Task: estimate the transition-state theory on HSE06-D3(BJ)//r2SCAN+rVV10 result for tetrakis(dimethylamido)hafnium adsorbed on a full inhibitor layer of trimethoxy(phenyl)silane (bound by SiPh(OMe)3 + H* → SiC8H11O2* + CH4O; 2.5 per nm²), less one molecule per cell, on amorphous HfO2 with 6.7 OH per nm² (1.19 nm² cell, gas at 10 Pa) (remark: not checked against measurements; one patch of a glass that a learned potential made; the reference layer relaxed to a lower form; with estimated vibrations).
Answer: log10 θeq of the intact molecule at 250 °C, neglecting reactions -6.0

Q: What does hybrid DFT (HSE06) give for the Ti adatom on the S side of free-standing monolayer Janus 2H-MoSSe (remark: not checked against measurements)?
A: The formation enthalpy of the neutral defect relative to hcp Ti is 1.61 eV.

Q: What does RPBE give for Mo substituting for Co at the Σ11 (113)[1-10] symmetric tilt grain boundary in fluorite CoSi2 (one solute atom per 0.94 nm²) (remark: not checked against measurements; the fracture surfaces are metastable)?
A: The Rice-Wang strengthening energy per solute atom (positive = strengthening, negative = embrittling), solute left at its as-cleaved site is 0.38 eV.

Q: What does LAK + Boltzmann transport with a constant mean free path give for B2 ScZn (geometry optimized at the r²SCAN level) (remark: the same calculation in r2SCAN missed its lab check; the mean Hall coefficient's sign depends on the scattering that is assumed)?
A: The ordinary Hall coefficient for ωcτ ≪ 1 at 295 K (RH < 0 for electrons) is 1.25 ×10⁻¹⁰ m³/C.

Task: estimate the DFT (r2SCAN) result for regular O atom near the a-HfO₂/a-In₂O₃ interface (3.0 Å into the amorphous HfO2 from interface 2, total charge +1, reaction: O-H → H on another O, sought towards the channel's middle) (remark: one path at one site in one model; not checked against measurements).
Answer: forward reaction barrier 0.44 eV, reverse reaction barrier 0.32 eV and EFS − EIS 0.13 eV

Task: estimate the RPBE//rev-vdW-DF2 result for the reaction N2* → 2 N* on N/Ti-terminated TiN(100) (remark: a much lower path may exist).
Answer: barrier height from the adsorbed reactant to the transition state 4.03 eV and ETS relative to the gas-phase reactant 3.93 eV

Task: estimate the ωB97X-D3(BJ) result for gaseous Rh(PF3)4 (name: tetrakis(trifluorophosphine)rhodium).
Answer: Rh–P interatomic distance (central atom to ligand) 2.212 Å, narrowest P–Rh–P angle 98 deg and ∠(P–Rh–P)_max 139 deg

Q: What does ωB97M-V/SMD//B3LYP-D4 give for the aqueous cleavage of the As-O bond of As(OH)2-OAs(OH)2 (a cluster model of the native oxide of a III-V compound of As) by H2O2 (keeping its O-O bond) (3 more waters included explicitly, 1 mol dm⁻³ etchant, proceeds directly with no adduct) (remark: this method missed its lab check)?
A: The electronic energy of the pre-reaction complex with respect to the separated reactants is -47.5 kJ/mol, the electronic energy of the transition state relative to the separated reactants (As-O forms, As-O breaks and H transfer) is 44.0 kJ/mol and the E_elec(PC) rel. to isolated reactants is -29.8 kJ/mol.